At the r2SCAN meta-GGA level, interstitial H next to interstitial H in zinc-blende ZnSe (space group F-43m) (charge 0, D2d symmetry, local vibrational mode: the highest of 3, mainly a stretch of H-H) shows an anharmonic fundamental wavenumber (along this mode alone) of 3975 cm-1, an anharmonic first-overtone wavenumber of 7672 cm-1, an anharmonic fundamental wavenumber (with D in place of both H) of 2869 cm-1, an anharmonic H/D wavenumber ratio of 1.386 and an anharmonic change of the wavenumber (from the harmonic one) of -6.3 %.